Simulation summary

Formula  Symmetry  Case  Method  Remark  Cell volume per atom [Å^3/atom]
AgF₆RbTi  P312, no. 149  -  SevenNet-l3i5+D3(BJ) (machine-learned potential)  -  18.8
Ge₃MoSiTi  C2, no. 5  -2.25% equibiaxial strain in (010)  optB88-vdW  -  15.5
ordered Mo₀.₆₂₅W₀.₃₇₅  P4/mmm, no. 123  -  r²SCAN  -  15.7
As₅Ga₃In₃P  Pmm2, no. 25  -  PBEsol  -  24.9
Ba₂CaO₄Zn  Cmmm, no. 65  -  MACE-MPA-0 (machine-learned potential)  -  18.4
InSn  Fddd  -  MACE-MPA-0 (machine-learned potential)  doubtful: it relaxed to a cell whose proportions differ from the given one's by over 8%  27.5
BrCl₂K₃  P3̄m1, no. 164  -  HSE06  -  33.6
MoSi2-type Au2Al  I4/mmm  +1% biaxial strain in the (001) plane  SOGGA  -  16.1
LuMo₅  P4/mmm, no. 123  [100] axis strained uniaxially by -1%  HSE12+SOC  -  16.7
NaAgF2  P63/mmc  -  r2SCAN+rVV10  -  12.9
W2CSi  Pmc21  -  r2SCAN+D3(BJ)  -  12.4
Au₃Mn₂  I4/mmm, no. 139  -  SevenNet-0 (machine-learned potential)  not the ground state  17.0